Computed values

amorphous InGaZnO4 (cooled at 270 K/ps), Ga atom (bonded to 4 O; 3.52 Å from the defect) at interstitial H (charge -1; as a hydroxyl; nearest metals Zn at 2.4 Å, Ga at 2.4 Å, Ga at 2.5 Å, In at 2.7 Å and Zn at 2.7 Å) by DFT (r2SCAN) (remark: not checked against measurements; a learned potential made the glass; the structure isn't a minimum in HSE06; it may ionize in a larger cell; metals trap two of the electrons, and in HSE06 such forms are almost never as stable as charge +1; without the cell's charged background, about 0.2 eV higher per unit of positive charge; with the core hole its sign may differ) -> Ga 1s binding energy shift in the initial-state approximation, relative to the Ga mean in the pristine film 0.00 eV, change in the atom's initial-state Ga 1s binding energy on introducing the defect 0.03 eV
hydrogenated amorphous silicon carbonitride (SiCN:H) with 21% H (modelled as Si46N32C26H28), reaction Si-H + HF → Si-F + H2 of one molecule with one Si-H bond, at one 1.49 Å bond picked as typical, with the attacked Si bonded to H at 1.49, N at 1.81, C at 1.94 and C at 2.13 Å, and the leaving H to 1 Si by r2SCAN on r2SCAN+rVV10 geometries (remark: the same calculation in r2SCAN+rVV10 missed its lab check on reaction energies; the glass is a bond-switching model; this glass's gap and easiest reactions may be those of defects) -> overall reaction energy from the separated molecule and glass to the reacted glass and gaseous by-product (negative if exothermic) -1.47 eV
HCl on NH-terminated TiN(111), with 1 ML NH in the next-layer N sites, coverage 1.08 per nm², reacted: split into Cl (unbound) and H (on N), 1 Cl-H bond opened by r2SCAN+rVV10 (remark: not checked against measurements; an idealized termination; other products may be lower) -> energy change on reactive adsorption of the gas-phase molecule (negative if exothermic) -0.75 eV
nitrogen-on-oxygen substitutional defect in Ga2O3 (amorphous), E_F = E_C, with ½N2 and ½O2 as reference states by HISS (remark: a learned potential made the glass; not checked against measurements, and a related check on crystals missed) -> standard deviation of the defect formation energy across sites (q = +1) 0.42 eV, standard deviation of the defect formation energy across sites (q = -1) 0.33 eV